Simulation summary

In2GaB6 (R-3m) was studied in PBEsol, where its theoretical VBM–CBM gap equals 0.00 eV. Within r²SCAN, Si2C3 (C2/m) is found to have a theoretical VBM–CBM gap of 1.23 eV. Within HSE06, WMoNb₃ (#63) is found to have a theoretical VBM–CBM gap of 0.00 eV. Ti2MoCu (Fm-3m) was studied in SCAN, where its theoretical VBM–CBM gap equals 0.00 eV. SiBr₂Cl (#12) (at a pressure of 0.5 GPa) was studied in GW (G0W0@HSE06), where its theoretical VBM–CBM gap equals 7.17 eV. rhombohedral bismuth ferrite (-1% axial strain in the [0001] direction) was studied in TM, where its theoretical VBM–CBM gap equals 1.10 eV. PtS₂Cl₆ (#2) (at a pressure of 2 GPa) was studied in rVV10, where its theoretical VBM–CBM gap equals 1.52 eV. Ni2In-type GaPtMn was studied in optB88-vdW, where its theoretical VBM–CBM gap equals 0.00 eV.